Simulation summary

monoclinic gallia, Se_O, charge +3, spin 1/2, on the O site with 3 Ga at a mean 1.91 Å, about C1 symmetry, nucleus: Ga with 4 O at 1.81 to 1.89 Å, 3.1 Å from the atom with the most spin by DD-PBE0 on HSE06 geometries (remark: this charge is never the stable one; the sign means little, as η is near 1) -> e²qQ/h for ⁶⁹Ga 14.3 MHz
wurtzite GaN [P63mc], Li on Ga's site next to interstitial H, charge +1, spin 1, about Cs symmetry, nucleus: Ga with 4 N at 1.91 to 1.96 Å, 3.84 Å from the atom with the most spin, mean of 2 alike by r2SCAN on HSE06 geometries -> e²qQ/h for ⁶⁹Ga -13.0 MHz, Voronoi spin population of the atom 0.000 electrons